crystal & space group & case & method & remark & result \\
\hline
Rb$_4$SnO$_4$ & P$\bar{1}$ & - & r²SCAN & - & band center of the strongest IR absorption 577 cm⁻¹; infrared intensity I$_{IR}$ of the strongest IR-active phonon 521 km/mol; total infrared intensity 3021 km/mol; max. polar LO freq. 647 cm⁻¹ \\
Ga$_3$AlO$_6$ & P$\bar{1}$ & - & r²SCAN & - & root-mean-square displacement of gallium atoms along a at 298 K 0.059 Å; √⟨u_b²⟩ of Ga at 298 K 0.064 Å; u$_{rms}$,∥c(Ga, 298 K) 0.061 Å; root-mean-square displacement of aluminum atoms along a at 298 K 0.060 Å; √⟨u_b²⟩ of Al at 298 K 0.062 Å; u$_{rms}$,∥c(Al, 298 K) 0.064 Å \\
BaMnSnF6 & P3 & - & r2SCAN+U and HSE06 & - & max. polar LO freq. 443 cm⁻¹ \\
K$_2$Au$_2$SnS$_4$ & P$\bar{1}$ & free holes & HSE06 + spin-orbit coupling & - & S (300 K, doping 1e+18 cm⁻³) 521 μV K⁻¹; S (300 K, doping 1e+19 cm⁻³) 324 μV K⁻¹; S (300 K, doping 1e+20 cm⁻³) 143 μV K⁻¹; S (300 K, doping 1e+21 cm⁻³) 29 μV K⁻¹ \\
Sc11Nb3O24 & P1 & holes & r2SCAN + spin-orbit coupling & - & S (900 K, doping 1e+18 cm⁻³) 815 μV K⁻¹; S (900 K, doping 1e+19 cm⁻³) 617 μV K⁻¹; S (900 K, doping 1e+20 cm⁻³) 418 μV K⁻¹; S (900 K, doping 1e+21 cm⁻³) 222 μV K⁻¹ \\
CaPb$_2$UO$_6$ & P2$_1$/c & - & r2SCAN + spin-orbit coupling & - & undoped electrical conductivity over relaxation time along the best-conducting direction at 900 K 0.00049 ×10¹⁸ per Ω m s; second-largest eigenvalue of the σ/τ tensor at zero doping and 900 K 0.00045 ×10¹⁸ per Ω m s; electrical conductivity divided by relaxation time (undoped, third-best conducting axis, 900 K) 0.00031 ×10¹⁸ per Ω m s \\
BaRhF5 & P212121 & at 600 K & r²SCAN & - & lattice thermal conductivity along the a axis within a single 100 nm grain 0.80 W/mK; single-grain lattice thermal conductivity κ$_l$ (b axis, 100 nm grain) 0.80 W/mK; single-grain lattice thermal conductivity κ$_l$ (c axis, 100 nm grain) 0.88 W/mK \\
Mg$_2$ZnTe$_3$ & Cc & - & r2SCAN+rVV10 & - & mean vibrational wavenumber of the Mg sublattice 230 cm⁻¹; mean vibrational wavenumber of the Zn sublattice 134 cm⁻¹; mean vibrational wavenumber of the Te sublattice 101 cm⁻¹ \\
La$_2$MgPtO$_6$ & P2$_1$/c & free holes & r2SCAN + spin-orbit coupling & - & S (600 K, doping 1e+18 cm⁻³) 712 μV K⁻¹; S (600 K, doping 1e+19 cm⁻³) 514 μV K⁻¹; S (600 K, doping 1e+20 cm⁻³) 318 μV K⁻¹; S (600 K, doping 1e+21 cm⁻³) 139 μV K⁻¹ \\
Zn$_2$Mo$_3$O$_8$ & P6$_3$mc & - & r²SCAN & - & temperature coefficient of the valence band edge at 300 K (fixed lattice) 0.54 meV/K; shift of the valence band top due to zero-point vibrations in a fixed cell 334 meV; valence band edge shift at 300 K (fixed lattice) 417 meV \\
Cu$_2$Ga$_2$TeS$_3$ & C2 & - & r²SCAN & - & CBM shift per unit temperature at 300 K excluding lattice expansion -0.17 meV/K; zero-point shift ΔE$_{CBM}$ excluding lattice expansion -31 meV; CB edge energy shift ΔE$_c$ at 300 K excluding lattice expansion -67 meV \\
CsHoSiS$_4$ & P2$_1$2$_1$2$_1$ & - & r2SCAN+rVV10 and r2SCAN & signs depend on the cell's orientation & e$_{14}$ 0.00 C m⁻²; e$_{25}$ 0.02 C m⁻²; e$_{36}$ -0.04 C m⁻² \\
Ca$_2$WO$_5$ & C2 & - & r²SCAN & - & stiffness matrix element C$_{44}$ 14.6 GPa; stiffness matrix element C$_{55}$ 52.5 GPa; stiffness matrix element C$_{66}$ 39.4 GPa; stiffness matrix element C$_{15}$ -20.6 GPa; stiffness matrix element C$_{25}$ 9.6 GPa; stiffness matrix element C$_{35}$ -14.2 GPa \\
AlB2-type zirconium boride & - & - & r2SCAN + spin-orbit coupling & The undoped crystal's own electrons and holes change the coefficient by 10 μV/K or more up to 10²¹ per cm³ at 300 K, up to 10²¹ at 600 K and up to 10²¹ at 900 K, and the second set's often at heavier doping and lower temperature too. Those values, of which some even have their sign reversed, hang on the overlap, and on giving electrons and holes the same relaxation time. r2SCAN can close a real gap. HSE06 gives these bands no gap & thermopower S (undoped, a direction, 300 K) -11 μV K⁻¹; thermopower S (undoped, a direction, 600 K) -22 μV K⁻¹; thermopower S (undoped, a direction, 900 K) -32 μV K⁻¹; thermoelectric power of the undoped crystal parallel to the c axis at 300 K -11 μV K⁻¹; thermoelectric power of the undoped crystal parallel to the c axis at 600 K -23 μV K⁻¹; thermoelectric power of the undoped crystal parallel to the c axis at 900 K -34 μV K⁻¹ \\
L10-ordered MnIr & - & - & r²SCAN & - & averaged Mn self-IFC 172 N/m; averaged Ir self-IFC 212 N/m \\
CaY$_2$SnO$_6$ & R3 & - & r²SCAN & signs depend on the cell's orientation & electronic contribution to the Pockels coefficient r$_{13}$ -0.09 pm/V; electronic contribution to the Pockels coefficient r$_{33}$ 0.14 pm/V; electronic contribution to the Pockels coefficient r$_{11}$ -0.22 pm/V; electronic contribution to the Pockels coefficient r$_{22}$ 0.16 pm/V; electronic contribution to the Pockels coefficient r$_{41}$ 0.00 pm/V; electronic contribution to the Pockels coefficient r$_{51}$ -0.10 pm/V \\